First-principles data

cubic PdAg (Fd-3m); BEEF-vdW; E_form: -0.07 eV/atom
orthorhombic Ga₆PAs₄Sb (Pmm2); r2SCAN; volume per atom: 23.3 A^3/atom
trigonal Na₃Nb₂BiO₉ (P-3m1); PBEsol; theoretical Eg: 1.59 eV
Ti2Pt2PbSi (R3m); PBEsol (remark: without LO-TO splitting); highest optical phonon frequency at Γ: 324 cm⁻¹
tetragonal CdZn₂S₃ (I-4m2); LDA; volume per atom: 20.5 A^3/atom
tetragonal CoNi₃Ga₄Ge₄ (I-42m), -1.2% [110] uniaxial strain; HSE06; mean density of states in a window of roughly ±0.4 eV centred on EF: 0.306 states/eV per atom; strain energy per atom: 0.976 meV atom⁻¹; tension-positive uniaxial stress: -1.936 GPa
γ-GaSe (R3m), +0.8% uniaxial strain along [11-20]; PET-MAD-S 1.6+D3(BJ) (machine-learned potential); lowest ω_opt(Γ) (< 0 if imaginary): 57.61 cm⁻¹
monoclinic TlGaSSe (C2/m); HSE06; theoretical lowest direct bandgap: 1.468 eV
orthorhombic AgCu₅ (Pmmm); RPA@r2SCAN; E_form: 0.04 eV/atom
NbTa2W3 (Cmm2); PBEsol; mean density of states in a window of roughly ±0.2 eV centred on EF: 0.719 states/eV per atom; shear modulus (VRH average): 93.95 GPa; E_Hill: 250.7 GPa; polarization-averaged intraband plasma energy: 6.818 eV; ⟨ρλ⟩ (orientational average): 7.325 10⁻¹⁶ Ω m²; Poisson's ratio from the Hill-averaged bulk and shear moduli: 0.334
rhombohedral AcKSe₂ (R-3m), -3% isotropic strain within the (0001) plane; optB88-vdW; theoretical Eg: 2.27 eV
YZrB4 (Immm); SevenNet-0 (machine-learned potential); shear modulus (VRH average): 115.1 GPa; E_Hill: 288.2 GPa; Poisson's ratio from the Hill-averaged bulk and shear moduli: 0.252; isotropic aggregate VP: 7.890 km/s; isotropic aggregate VS: 4.542 km/s; elastic-constant Debye temperature TD: 673.5 K
CoPtCu10 (C2/m), at 6 GPa; r2SCAN; theoretical Eg: 0.00 eV
trigonal GeSn₂Te₃ (P-3m1); r2SCAN; E_form: -0.16 eV/atom
monoclinic ordered Cs₀.₅K₀.₅CdAs₀.₇₅P₀.₂₅ (Cm); r2SCAN; electron effective mass m*: 0.04 mₑ
hexagonal Nb₄Li₃ (P6/mmm); HSE06 (remark: doubtful); mean density of states in a window of roughly ±0.2 eV centred on EF: 0.794 states/eV per atom
cubic TaPtCu₄ (F-43m); PET-OMat-S (machine-learned potential); lowest ω_opt(Γ) (< 0 if imaginary): 88.14 cm⁻¹
orthorhombic TiV₂Ga₃ (Cmmm), +1.2% [010] uniaxial strain; r2SCAN (remark: without LO-TO splitting); highest optical phonon frequency at Γ: 318 cm⁻¹
tetragonal AgHg₂BS₄ (I-4); PBEsol (remark: without LO-TO splitting); highest optical phonon frequency at Γ: 611 cm⁻¹
monoclinic ZnY₂F₈ (C2/m); HSE06+BSE; ground-state direct-exciton binding energy: 2.578 eV; refractive index n at 589 nm with electron-hole interaction: 1.602
Au3Cu (Pm-3m), -1.5% uniaxial strain along [111]; EAM (force field) (remark: without LO-TO splitting); highest optical phonon frequency at Γ: 179 cm⁻¹
trigonal VInSbF₆ (P3); PBEsol+DMFT; maximum PM-phase persistent d-shell moment: 2.971 Bohr magnetons; highest instantaneous on-site magnetic moment of the d electrons: 3.005 Bohr magnetons
CdB2ZrS3O3 (P1); r2SCAN (remark: doubtful); reciprocal of the direction-averaged inverse hole effective mass: 1.917 mₑ
tetragonal Ag₂ZnO₄ (I4₁/a); r2SCAN+D3(BJ)-ATM (remark: doubtful: it includes the strain energy of another functional's geometry); E_form: -0.46 eV/atom